With r2SCAN+rVV10, we obtain for As₀.₁Te₀.₃Se₀.₆ glass (remark: a learned potential made the glass; this method failed its lab check; its conductivities tend to be low) a 100 K thermal conductivity by the Allen-Feldman (AF) method of 0.127 W/m·K, a 150 K thermal conductivity by the Allen-Feldman (AF) method of 0.132 W/m·K, a 200 K thermal conductivity by the Allen-Feldman (AF) method of 0.134 W/m·K, a 250 K thermal conductivity by the Allen-Feldman (AF) method of 0.135 W/m·K, a 400 K thermal conductivity by the Allen-Feldman (AF) method of 0.136 W/m·K and a 500 K thermal conductivity by the Allen-Feldman (AF) method of 0.136 W/m·K.

Calculations on Si₀.₆₅Y₀.₂₇Al₀.₀₈OxNy glass (N/(N+O) = 0.2) with r2SCAN+rVV10 (remark: a learned potential made the glass; this method failed its lab check; its conductivities tend to be low) yield a 600 K thermal conductivity by the Allen-Feldman (AF) method of 1.03 W/m·K.